{"formula": "NiRh4Ge2", "sg": "R-3m", "xc": "r2SCAN", "real part of the dielectric function at 633 nm": -2.0, "ε2 at 633 nm": 22}
{"formula": "V3Pd7", "sg": "C2/m", "xc": "r2SCAN", "bulk elastic modulus [GPa]": 175}
{"formula": "Ni2IrZn8", "sg": "#12", "xc": "r2SCAN", "elastic tensor component C44 [GPa]": 80.7, "elastic tensor component C55 [GPa]": 27.6, "elastic tensor component C66 [GPa]": 89.9, "elastic tensor component C15 [GPa]": -6.7, "elastic tensor component C25 [GPa]": 25.7, "elastic tensor component C35 [GPa]": 6.8}
{"formula": "Nb4AuZnC2", "sg": "P-6m2", "xc": "r2SCAN", "mean Bader basin volume V_Bader of Nb [Å^3]": 13.5, "mean Bader basin volume V_Bader of Au [Å^3]": 22.6, "mean Bader basin volume V_Bader of Zn [Å^3]": 18.9, "mean Bader basin volume V_Bader of C [Å^3]": 11.2}